DFT results

| Formula | Symmetry | System | Theory | Remark | Energy of substitution [eV] |
|---|---|---|---|---|---|
| In6P2As3Sb | P3m1 | N substituting for P (site 1 of 2), 1 in 6 | r2SCAN | - | 1.7 |
| CuBS2 | I-42d | Ni substituting for B, 1 in 10 | r²SCAN+rVV10 | - | 0.5 |
| alpha-cristobalite GeO₂ | P4₁2₁2 | Pt atom occupying a Ge lattice site, 1 in 8 | HSE06 | - | 6.3 |
| Ir2Zn2Ga | P4/mbm | Sn substituting for Zn, 1 in 12 | PET-OMAD-S (machine-learned potential) | - | 0.1 |
| YVO4 | I41/amd | Sc substituting for V, 1 in 6 | r²SCAN+rVV10 | - | 4.8 |
| monoclinic S₃SeSnZr | C2/m | In atom occupying a Sn lattice site (next to 4 S and 2 Se), 1 in 4 | PBEsol | - | 0.4 |
| monoclinic Ga₂InSb₃ | C2 | Al atom occupying an In lattice site, 1 in 6 | PBEsol | - | 0.1 |
| cubic BiPdS | P2₁3 | Cl atom occupying a S lattice site, 1 in 8 | r²SCAN+SOC | doubtful: it includes the strain energy of another functional's geometry | -0.2 |
| trigonal CdMg₂O₄Zn | P3m1 | N atom occupying an O lattice site (next to 1 Cd and 3 Zn), 1 in 16 | r²SCAN+D3(BJ)-ATM | doubtful: it includes the strain energy of another functional's geometry | 4.6 |
| monoclinic Hg₃STe₂ | C2 | Sb atom occupying a Te lattice site, 1 in 8 | PBEsol | - | 0.7 |
| I₆Mg₂Sr | - | Cl atom occupying an I lattice site (next to 2 Mg and 1 Sr) in a sheet, 1 in 18 | r2SCAN | - | -0.9 |
| orthorhombic In₃N₆Sc₂Y | Pmmm | S atom occupying a N lattice site (next to 4 In and 2 Sc), 1 in 24 | HSE06 | - | 0.7 |
| hexagonal Co₃Ta | P6₃/mmc | Ni atom occupying a Co lattice site, 1 in 18 | HSE06 | doubtful: it includes the strain energy of another functional's geometry | -0.7 |
| β-Al₂O₅Ti | Cmcm | Ni atom occupying an Al lattice site, 1 in 12 | PBEsol | doubtful | 6.3 |
| hexagonal AgGeSc | P6̄m2 | Ga atom occupying a Ge lattice site, 1 in 12 | r2SCAN | - | -0.1 |
| tetragonal CaF₄Pd | I4/mcm | Sr atom occupying a Ca lattice site, 1 in 4 | r²SCAN+rVV10 | - | 0.0 |
| monoclinic AlAs₆Ga₂In₃ | P2 | Mg atom occupying an In lattice site (site 2 of 2), 1 in 6 | r2SCAN | - | 0.2 |
| trigonal C₂Hf₃N₄Ti₃ | P3m1 | Zr atom occupying a Hf lattice site (site 3 of 3), 1 in 12 | r2SCAN | - | 0.2 |
| rhombohedral MgSr₂Zn | R3m | Sn atom occupying a Mg lattice site, 1 in 7 | rev-vdW-DF2 | doubtful: it includes the strain energy of another functional's geometry | -1.0 |
| Ca3La3Sn4 | Amm2 | Y substituting for La (site 1 of 2), 1 in 9 | HSE06 | - | 0.3 |
| TaNb2CN2 | P3m1 | O substituting for C (site 1 of 2), 1 in 8 | SevenNet-l3i5 (machine-learned potential) | - | -2.1 |
| tetragonal RhTi₂ | I4/mmm | Lu atom occupying a Ti lattice site, 1 in 18 | r²SCAN+SOC | doubtful: it includes the strain energy of another functional's geometry | 1.0 |
| rock salt CTi | Fm3̄m | Co atom occupying a Ti lattice site, 1 in 16 | PBEsol | - | 4.2 |
| tetragonal In₂PdRh | P4/mmm | Sn atom occupying an In lattice site, 1 in 16 | PET-OMat-S (machine-learned potential) | - | 0.2 |
| D024 TiPt3 | P63/mmc | Si substituting for Pt (site 2 of 2), 1 in 24 | HSE06 | - | 0.8 |
| rhombohedral B₂FeInO₆ | R3̄ | Mg atom occupying an In lattice site, 1 in 7 | r2SCAN | not the ground state | -0.6 |
| orthorhombic Au₃BiGa₄Sr₂ | C222 | Zn atom occupying an Au lattice site (5-fold site), 1 in 9 | PBEsol | - | 0.8 |
| monoclinic HLi₃O₄Te | P2₁/m | Cu atom occupying a Li lattice site (site 1 of 2), 1 in 12 | PET-OMat-S+D3(BJ) (machine-learned potential) | - | 3.4 |
| trigonal Hf₂O₉Pb₃Sn | P3m1 | Au atom occupying a Pb lattice site (site 3 of 3), 1 in 9 | PBEsol | - | 4.3 |
| hexagonal Mg₂RhSn | P6₃/mmc | Pd atom occupying a Rh lattice site, 1 in 8 | r2SCAN | - | -0.1 |
| tetragonal CaO₄W | I4₁/a | Te atom occupying a Ca lattice site, 1 in 8 | r²SCAN+rVV10 | - | 9.6 |
| monoclinic Al₃As₃InSb | Pm | Be atom occupying an Al lattice site (next to 4 As), 1 in 12 | PET-OMat-S (machine-learned potential) | - | 0.9 |